First-principles data

Crystal  Symmetry  Case  Theory  Remark  Result
ZrTi3C2S2  P3m1  (11-20) surface, 6.5 Å film  LDA  doubtful: it includes the strain energy of another functional's geometry  specific surface energy 2.68 J m⁻²
LiNbO3-type TiZnO3  -  Pt_Zn center, 1 in 8  r2SCAN+rVV10+SOC  -  ΔE_sub 4.44 eV
TaNi4Cu  F-43m  neutral C interstitial, 24-atom cell  r2SCAN  -  maximum host-atom displacement 0.592 angstrom
Pt3Mg  I4/mmm, No. 139  -  HSE06  -  density of electronic states g(E) within roughly 0.4 eV on either side of the Fermi level 0.500 states/eV per atom
Au4HfMg3  P4/mmm, No. 123  (110)-oriented surface, 9.1 Å film  HSE06  doubtful: it includes the strain energy of another functional's geometry  specific surface energy 1.09 J m⁻²
NiPd2Ge4  C2/m, No. 12  -  PBEsol+DMFT  -  calculated band gap 0.00 eV
Ba3SiO5  I4/mcm, No. 140  Ru_Si center, 1 in 4  r2SCAN+D3(BJ)-ATM  -  total spin magnetic moment of the cell 2 μB
Ni2PdFeN  P4/mmm, No. 123  -  r2SCAN  -  density of electronic states g(E) within roughly 0.4 eV on either side of the Fermi level 0.694 states/eV per atom; electron spin polarization in an energy window around E_F -55.26 %; largest on-site spin moment 3.056 μB
Pt4Co5Fe  Amm2, No. 38  -  PBEsol  -  magnetic moment 1.30 Bohr magnetons per atom
Sc5S7  C2/m, No. 12  V_S^{0} center (site 4 of 4), 36-atom cell  HISS  -  density of electronic states g(E) within roughly 0.4 eV on either side of the Fermi level 0.185 states/eV per atom
NiTiAs  Pnma, No. 62  -  r2SCAN  -  V/N 13.6 Å^3/atom
ZrMoCr2C2  P4mm  -  r2SCAN  -  V/N 11.8 Å^3/atom
Na3Ba3SbBi2  P31m, No. 157  O_i^{0} center, 27-atom cell, from the pure elements  MACE-MPA-0+D3(BJ) (machine-learned potential)  -  defect formation enthalpy ΔH_f -2.94 eV
IrRuMnNb  F-43m, No. 216  (110)-oriented surface, 4.4 Å film  r2SCAN  -  work function 4.51 eV
In3NP2  P3m1, No. 156  V_In^{0} center (site 4 of 6), 36-atom cell, from the pure elements  PBEsol  -  defect formation enthalpy ΔH_f 3.08 eV
FeCo2Pt5Ni2  P4/mmm  (110) surface, 3.8 Å film  PBEsol  -  average nearest-neighbour interatomic distance 2.489 angstrom; slab thickness between the outermost nuclei 1.871 angstrom; min. internuclear distance 2.384 angstrom